DFT results

According to r²SCAN, Bi6SeO12 (R-3) has a calculated minimum direct band gap of 2.48 eV.
At the r²SCAN level, the (010) facet of As3BiGa6Ge2 (Cm) shows a WF of 4.6 eV.
At the r²SCAN level, Al2OsRuSi (I4mm) shows a formation enthalpy of -0.7 eV/atom.
According to r²SCAN, the (112) facet of Ba2In2Pd3PtTl2 (P-4m2) has a WF of 3.5 eV.